First-principles data

CaCu5Al7 intermetallic (#44), (010) surface plane, outermost layer CaCuAl3, subsurface Al by r²SCAN => work function 3.97 eV
CoPd7 (I4/mmm), (001) surface, ending in 2 Pd over CoPd by r²SCAN => work function 4.91 eV